First-principles data

Calculations on 2H-SiC in No. 186 (-1% [0001] uniaxial strain) with DFT (r2SCAN) yield a lowest zone-center optical phonon frequency (negative if imaginary) of 271.1 1/cm. With PET-OMAD-S+D3(BJ) (machine-learned potential), we obtain for monoclinic InSe a lowest zone-center optical phonon frequency (negative if imaginary) of 43.52 1/cm. With PBE+D3(BJ), we obtain for HfZrS<sub>4</sub> in No. 164 (+4.5% (0001) biaxial strain, out-of-plane dimension fixed) a lowest zone-center optical phonon frequency (negative if imaginary) of 23.17 1/cm. Calculations on LiSbO<sub>3</sub> in No. 148 (in the unit cell of LiBiO<sub>3</sub>) with DFT-PBEsol yield a lowest zone-center optical phonon frequency (negative if imaginary) of 131.7 1/cm, an ε<sub>∞</sub> (isotropic average) of 3.817, a polarization-averaged long-wavelength refractive index of 1.954 and an optical birefringence (extraordinary minus ordinary) of -0.268. With DFT (LDA), we obtain for wurtzite CdTe in No. 186 a lowest zone-center optical phonon frequency (negative if imaginary) of 27.61 1/cm. Calculations on TiSiO<sub>4</sub> in No. 216 (initial structure: F-43m) with DFT-PBEsol yield a lowest zone-center optical phonon frequency (negative if imaginary) of 17.79 1/cm, an ε<sub>∞</sub> (isotropic average) of 2.597, a polarization-averaged long-wavelength refractive index of 1.612 and an optical birefringence (extraordinary minus ordinary) of 0.000. Calculations on BaAlSi in No. 187 (ε<sub>biax</sub> = -1.5% in the (0001) plane) with DFT-PBEsol yield a lowest zone-center optical phonon frequency (negative if imaginary) of 109.6 1/cm. With SevenNet-0+D3(BJ) (machine-learned potential), we obtain for Hf<sub>2</sub>ZrSnS<sub>8</sub> in No. 121 a lowest zone-center optical phonon frequency (negative if imaginary) of 34.50 1/cm.